crystal  space group  case  functional  remark  result
Cu2SnBi  P-3m1, no. 164  -  DFT (r2SCAN)  -  density of states within about 0.2 eV of the Fermi level 0.379 states/eV per atom
YbAu3  Pmmn, no. 59  (001) slab, film thickness 10.4 Å  MS-PBEl  doubtful  density of states within about 0.2 eV of the Fermi level 0.317 states/eV per atom
WRh  P4/mmm, no. 123  (101) slab, film thickness 8.9 Å  DFT (PBEsol)  -  density of states within about 0.2 eV of the Fermi level 0.946 states/eV per atom
RuFeIr3  -  (001)-cut slab, roughly 10 angstroms thick, using the ordered phase's crystallographic axes, outermost iridium atoms replaced by cobalt  DFT (r2SCAN)  doubtful  density of states within about 0.2 eV of the Fermi level 0.991 states/eV per atom; spin polarisation near the Fermi level -6.69 %; largest spin moment on one atom 3.083 μB
BaPt3  R-3m, no. 166  (10-10) slab, film thickness 3.9 Å  DFT (LDA)  -  density of states within about 0.2 eV of the Fermi level 0.787 states/eV per atom
AgMnSe2  P-3m1  -  optB88-vdW  -  density of states within about 0.2 eV of the Fermi level 0.372 states/eV per atom; mean Fermi velocity 3.688 10⁵ m/s; spin polarisation near the Fermi level 98.16 %; largest spin moment on one atom 4.024 μB
Mg3YCu3  P6_3/m, no. 176  (0001) slab, film thickness 10.9 Å  r2SCAN+SOC  -  density of states within about 0.2 eV of the Fermi level 0.507 states/eV per atom
BaNiSnGe2  I4mm, no. 107  (100) slab, film thickness 6.9 Å  BEEF-vdW  -  density of states within about 0.2 eV of the Fermi level 0.639 states/eV per atom
TiNbCAs  P-6m2  -  optB88-vdW  -  density of states within about 0.2 eV of the Fermi level 0.326 states/eV per atom
ZrMoSi  Pnma, no. 62  (100) slab, film thickness 6.9 Å  DFT (r2SCAN)  -  density of states within about 0.2 eV of the Fermi level 0.753 states/eV per atom
NbMo  P4/nmm, no. 129  (100) slab, film thickness 6.8 Å  DFT (PBEsol)  -  density of states within about 0.2 eV of the Fermi level 1.127 states/eV per atom
LaIrRhSnP  P4/nmm, no. 129  (100) slab, film thickness 6.2 Å  r2SCAN+SOC  -  density of states within about 0.2 eV of the Fermi level 0.581 states/eV per atom
Pd2NiTe2  Ibam, no. 72  (010) slab, film thickness 22.5 Å  hybrid DFT (HSE06)  -  density of states within about 0.2 eV of the Fermi level 0.426 states/eV per atom
Fe5Co4  I4/mmm, no. 139  (110) slab, film thickness 5.9 Å  DFT (r2SCAN)  -  density of states within about 0.2 eV of the Fermi level 0.679 states/eV per atom; spin polarisation near the Fermi level -66.95 %; largest spin moment on one atom 3.088 μB
TiTa2Te4  C2/m  (110) surface, 6.9 Å film  optPBE-vdW  -  density of states within about 0.2 eV of the Fermi level 0.667 states/eV per atom; spin polarisation near the Fermi level 17.84 %; largest spin moment on one atom 0.718 μB
Ti5Ge  Cmmm  -  DFT (LDA)  -  density of states within about 0.2 eV of the Fermi level 1.150 states/eV per atom
SnSi3C  Imm2, no. 44  (010) slab, film thickness 5.6 Å  DFT (r2SCAN)  -  density of states within about 0.2 eV of the Fermi level 0.310 states/eV per atom
MgRh2Si  Fm-3m, no. 225  (110) slab, film thickness 8.4 Å  DFT (LDA)  -  density of states within about 0.2 eV of the Fermi level 0.462 states/eV per atom
HfNb2TiO8  Imm2, no. 44  (100) slab, film thickness 10.1 Å  r2SCAN+rVV10  -  density of states within about 0.2 eV of the Fermi level 0.433 states/eV per atom
Ir2RhCo3  P3m1, no. 156  (11-20) slab, film thickness 5.3 Å  DFT (PBEsol)  -  density of states within about 0.2 eV of the Fermi level 1.377 states/eV per atom; spin polarisation near the Fermi level -22.41 %; largest spin moment on one atom 1.930 μB
Ta5Cr  C2/m, no. 12  -  mBEEF  -  density of states within about 0.2 eV of the Fermi level 1.222 states/eV per atom
Hf5NbFe4  P4/mmm, no. 123  (101) slab, film thickness 12.2 Å  DFT (r2SCAN)  doubtful  density of states within about 0.2 eV of the Fermi level 0.643 states/eV per atom
Ti2NbAl3  Cmmm, no. 65  -  optB86b-vdW  -  density of states within about 0.2 eV of the Fermi level 0.699 states/eV per atom
Rh2In3  P-3m1, no. 164  -  DFT (r2SCAN)  -  density of states within about 0.2 eV of the Fermi level 0.616 states/eV per atom